Simulation summary

Formula; Space group; Case; Theory; Result; experiment
LiOH; R3m; -4.5% uniaxial strain along [0001]; DFT (PBEsol); "cell length a 3.429 Å; c 6.430 Å; ρ 1.823 g/cm^3; mean nearest-neighbor separation 1.287 Å; average Poisson strain 0.719 %"; unstrained LiOH (tetragonal, P4/nmm): density 1.46 g/cm³ (298 K)
N3NbTa2; P-6, hexagonal; on the lattice of Ta2VN3; DFT (PBEsol); mean density of states in a window of roughly ±0.2 eV centred on EF 0.094 states/eV per atom; -